Within rev-vdW-DF2, the reaction SiClI2* → SiClI* + I* on Si/Ti-terminated Ti5Si3(0001) (remark: not checked against measurements; the program warned about an electronic state) is found to have a reaction energy relative to isolated adsorbed species, without coadsorbate interactions of -1.47 eV.

F trapped at a vacancy of N in Ta5N6 [P63/mcm] (F next to 4 Ta and 4 N, including the vacancy's formation, F taken from HF with release of H2, removed N referred to the pure element) was studied in r²SCAN+rVV10 on rescaled r²SCAN geometries (remark: not checked against measurements; the real crystal is probably full of vacancies, unlike this ideal one), where its solution energy without ZPE correction equals 2.39 eV and its ZPE-corrected solution energy (ZPE from r2SCAN) equals 2.33 eV.

cadmium telluride [F-43m, cubic] (compression ∥ [100], all other σ_ij = 0) was studied in RPBE, where its compressive true stress σ_true at 24% compressive strain equals 2.88 GPa, its compressive true stress σ_true at 26% compressive strain equals 3.04 GPa and its compressive true stress σ_true at 28% compressive strain equals 3.23 GPa.

a Ti(CH3)Cl3 adsorbate on Al-terminated Al3Ti(110) bearing 10.0 Cl atoms nm⁻² (1.4 nm² surface supercell) was studied in optB88-vdW//rev-vdW-DF2 (remark: the same calculation in rev-vdW-DF2 missed its lab check on clean surfaces; the surface itself rearranges; an adsorbed state may be short-lived; the layer has a lower arrangement that the search missed; may include a further rebuilding of the surface), where its ΔE_ads (negative for stable adsorption) equals -0.59 eV.